DFT results

Task: estimate the PBEsol ΔSCF on r2SCAN+rVV10 geometries result for a surface Cl atom (bonded to Al of the adsorbate; 0.4 Å below the adsorbate-free surface's top heavy atom) beside reacted AlMe2Cl (split into CH3AlCl2 (with Cl from the slab, on Cl) and CH3 (on Si)) on (100)-oriented Si$_{0.5}$Ge$_{0.5}$ in the 2×1 dimer reconstruction with one chemisorbed Cl at every dimer atom (0.82 nm⁻² coverage) (remark: its lab check passed, but had no case like this; one random arrangement of the alloy; other products may be lower).
Answer: Cl 2p3/2 binding energy (referenced to the vacuum level of the adsorbate-free surface, calibrated to one measured line) 204.09 eV

Q: What does PBEsol ΔSCF on r2SCAN+rVV10 geometries give for a Cl atom (bonded to Al; accepting an H bond from O; Cl-Al 2.15 Å; one of 2 alike) of intact adsorbed Al2Cl6 on hydroxyl-covered (0001) face of alpha-Al$_2$O$_3$ bearing 15.3 bridged OH groups per square nanometre (0.73 nm⁻² coverage) (remark: its lab check passed, but had no case like this; partly dissociated, with a bond stretched by over 18%)?
A: The Cl 2p3/2 binding energy (referenced to the vacuum level of the adsorbate-free surface, calibrated to one measured line) is 202.79 eV.

Q: What does r2SCAN ΔSCF on r2SCAN+rVV10 geometries give for a Cl atom (in ClH2Si; bonded to Si, and to Ti of the surface) of reacted SiH2Cl2 (split into ClH2Si (on O and Ti) and Cl (on Ti)) on clean anatase TiO$_2$(101) (0.86 nm⁻² coverage) (remark: its lab check passed, but had no case like this; other products may be lower)?
A: The Cl 2p3/2 binding energy (referenced to the vacuum level of the adsorbate-free surface, calibrated to one measured line) is 205.01 eV.

Task: estimate the PBEsol ΔSCF on r2SCAN+rVV10 geometries result for a Cl atom (bonded to Cl, and to N and Hf of the surface) of intact adsorbed Cl2 on aminated monoclinic HfO2(001), with 3.8 bridging NH2 and 3.8 bridging OH per nm² (coverage 0.95 per nm²) (remark: its lab check passed, but had no case like this; the surface is metastable, as it has a lower form; at best metastable, as a reacted form is lower; a bond of the surface opens; less sure, as electrons probably drifted into a level that the hole pulls down).
Answer: Cl 2p3/2 binding energy (referenced to the vacuum level of the adsorbate-free surface, calibrated to one measured line) 204.30 eV